First-principles data

Task: estimate the r2SCAN+rVV10 result for the reaction O-H* + Al(OMe)3 → O-Al(OMe)2* + MeOH (first ligand exchange) on SiO2(101) (α-cristobalite, 4.9 single silanols/nm²) (in-plane supercell area of 1.63 nm²).
Answer: highest occupied level of the slab (after the step, with any gaseous product gone, relative to vacuum) -6.95 eV, lowest unoccupied level of the slab (after the step, with any gaseous product gone, relative to vacuum) -1.55 eV and change in the cell's outward dipole (after the step, with any gaseous product gone, from the surface before the step) 0.17 e Å

Q: What does DFT (r2SCAN) give for α-Ga2O3 (R-3c) with Sb on 3.12% of the Ga sites (1.3×10²¹ cm⁻³) (periodic array of neutral dopants, at the undoped r2SCAN lattice, site symmetry 3) (remark: not checked against measurements)?
A: The mean nearest-neighbor distance of Sb is 2.202 Å, the shortest nearest-neighbor distance of Sb is 2.153 Å, the longest nearest-neighbor distance of Sb is 2.251 Å, the displacement of Sb from the lattice site is 0.20 Å and the mean nearest-neighbor distance of the replaced atom in the undoped host is 1.999 Å.

Task: estimate the harmonic transition-state theory on r2SCAN+rVV10//rev-vdW-DF2 result for the reaction dmap* + CH3CH2OH* → Hdmap* + CH3CH2O* on Ni(111) (Hdmap: 1-dimethylamino-2-propanol, dmap: 1-dimethylamino-2-propoxide) (remark: the same calculation in rev-vdW-DF2 missed its lab check on barriers; the saddle has no imaginary mode on a rigid slab).
Answer: log10 of the forward rate constant in s⁻¹ (200 °C, per site at unit coverages) 7.7, log10 of the forward rate constant in s⁻¹ (300 °C, per site at unit coverages) 8.4, log10 of the forward rate constant in s⁻¹ (400 °C, per site at unit coverages) 8.9 and log10 of the backward rate constant in s⁻¹ (300 °C, per site at unit coverages) 11.2

Q: What does hybrid DFT (HSE06) give for a near-interface O vacancy complexed with 2 H atoms at o-Hf0.5Zr0.5O2(100)/a-SiO2 (located 3.0 Å inside the orthorhombic Hf0.5Zr0.5O2 layer from interface 1) (remark: one site in one model)?
A: The net spin moment (charge state +1) is 1 μB and the largest Hirshfeld spin of one atom, on Zr (charge state +1) is 0.58 μB.

Task: estimate the r2SCAN+rVV10//rev-vdW-DF2 result for the reaction HI* → H* + I* on Rh(111) precovered with 11.9 F per nm² (1.01 nm² cell) (remark: not checked against measurements; an adsorbed state may be short-lived; the slab's lower magnetic state isn't used).
Answer: reaction energy (each species adsorbed separately) -0.37 eV

Q: What does HSE06 ΔSCF give for an O atom (bonded to 3 Hf at 2.01 to 2.17 Å; 3.9 Å from the defect's centre; 3.0 Å into the amorphous HfO2 from the interface) at an O vacancy with added 2 F (charge 0; 0.3 Å into the amorphous HfO2 from the interface) in a stack of amorphous HfO2 on amorphous InGa3Zn2O8 (remark: atoms' shifts narrowly missed their lab check; one small model of the interface)?
A: The core-level O 1s binding-energy shift (relative to the same atom without the defect) is -0.59 eV.

Q: What does r2SCAN + transition-state theory with a kT/h prefactor give for a Si3≡Si• dangling bond near the HfSiO4/Si(001) interface (0.6 Å into the Si from interface 1, the upper (001) face of Si against HfSiO4, total charge 0, reaction: Si-H → H in one of that atom's back bonds) (remark: one path at one site in one model; the same calculation in HSE06 missed its lab check)?
A: The log10 of the zero-point-corrected forward rate per second (at 125 °C) is -7.8 and the log10 of the zero-point-corrected forward rate per second (at 400 °C) is 0.9.

Q: What does B2GP-PLYP-D3(BJ)//ωB97X-D3(BJ) give for the gas-phase dissociative ionization e⁻ + GaMe2(SMe) → GaMe2 + SMe⁺ (rearranged) + 2 e⁻ (remark: not checked against measurements)?
A: The thermochemical threshold energy at 0 K is 11.50 eV.

Task: estimate the r2SCAN+rVV10 result for t-HfO2:Gd (P42/nmc) with 6.25% Gd on the cation sublattice and 1.56% charge-compensating V_O on the O sublattice (lattice-matched to the polar phase's (001) plane under 0% biaxial strain, own minimum-energy orientation, cation disorder from a single Hf30Gd2O63 SQS) (remark: the tetragonal cell is distorted, and is tetragonal only on average).
Answer: volume per cation site 33.66 Å³ and mean in-plane stress (positive if tensile) 0.5 GPa

Task: estimate the PBE0-D3(BJ) on r2SCAN+rVV10 geometries result for one Ar atom in amorphous Na2Si2O5 network (at the minimum-energy site of one simulation cell, centre 2.63 Å from the closest atom of the guest-free glass, closest contact Ar···Na = 2.80 Å) (remark: not checked against measurements; a learned potential made the glass).
Answer: solution energy (from the free gas, negative if bound) 0.15 eV

Task: estimate the ωB97X-D3(BJ) result for the NiCl2 + SiHCl3 → Ni(SiCl3)Cl + HCl silylation transition state in the gas phase (triplet PES).
Answer: Ni-Cl distance (breaking bond) 2.34 Å, Ni-Cl Mayer bond order (breaking bond) 0.56, H-Si distance (breaking bond) 1.99 Å, H-Si Mayer bond order (breaking bond) 0.25, Ni-Si distance (forming bond) 2.35 Å and Ni-Si Mayer bond order (forming bond) 0.64

Task: estimate the PBEsol on rescaled r2SCAN geometries result for the bound O–vacancy pair, with the vacancy on the C site, in VC (Fm-3m, #225) (C vacancy creation plus O insertion beside 6 V, chemical potentials set by O2 gas and pure carbon) (remark: not checked against measurements; run without spin, though r2SCAN would give the crystal moments).
Answer: solution energy (without zero-point energy) -3.20 eV and solution energy (with zero-point energy from r2SCAN) -3.19 eV

Q: What does DFT (r2SCAN) give for an O atom (bonded to 3 In; 3.94 Å from the defect) at interstitial H (charge +1; as a hydroxyl; nearest metals In at 2.4 Å, Zn at 2.5 Å, Zn at 2.6 Å, In at 2.6 Å and In at 2.6 Å) in amorphous indium gallium zinc oxide with an atomic ratio of In:Ga:Zn = 3:1:1 (remark: such values missed their lab check; a learned potential made the glass)?
A: The quadrupole coupling C_Q of ¹⁷O is 4.90 MHz and the field-gradient asymmetry η is 0.80.

Q: What does PBEsol on HSE06 geometries give for the hydrogen-silicon pair (H_i–Si_Y) in cubic Y2O3 (Ia-3, #206) (charge +1, spin 1/2, on the Y site with 6 O at a mean 2.28 Å, about C1 symmetry, nucleus: O with 1 Si at 1.66 Å and 3 Y at 2.37 to 2.68 Å, 1.66 Å from the atom with the most spin) (remark: this charge is never the stable one)?
A: The isotropic ¹⁷O hyperfine coupling a is -42.3 MHz, the axial ¹⁷O hyperfine coupling b (A∥ = a + 2b) is -7.76 MHz, the quadrupole coupling eQVzz/h of ¹⁷O is -3.37 MHz and the net spin on the atom (in its Voronoi cell) is 0.052 electrons.

Task: estimate the rev-vdW-DF2 on r2SCAN+rVV10 geometries result for one Cl atom on free-standing graphene with a single C vacancy whose 3 rim atoms are replaced by N (remark: r2SCAN+rVV10 missed the one such barrier measured; bonds of the sheet break open; partly strain, at r2SCAN+rVV10's lattice constant).
Answer: energy relative to the free atom (at the transition state for passing through) 3.86 eV, energy relative to ½ Cl2 (at the transition state for passing through) 5.28 eV and energy relative to an adatom on the pristine sheet (at the transition state for passing through) 4.92 eV

Q: What does HSE06 on r2SCAN geometries give for an O atom (bonded to 1 Ga and 3 Zn; 2.83 Å from the defect) at interstitial H (charge -1; as H on metal; nearest metals Zn at 1.6 Å, Zn at 1.6 Å, Ga at 3.0 Å, Zn at 3.5 Å and Zn at 3.6 Å) in Ga-Zn-O in the amorphous phase (Ga:Zn at. ratio 1:2) (remark: such values missed their lab check; a learned potential made the glass; usually not the lowest form at this charge; includes a lasting rearrangement of the glass)?
A: The quadrupole coupling C_Q of ¹⁷O is 3.09 MHz.